| Crystal | Symmetry | Functional | Remark | Excess enthalpy over a mechanical mixture of Cmc21 Ga₂S₃ and Cmc21 Ga₂Se₃ [meV per atom] |
|---|---|---|---|---|
| monoclinic Ga₂Se₂S | No. 8 | sX-LDA | doubtful: it includes the strain energy of another functional's geometry | 9.788 |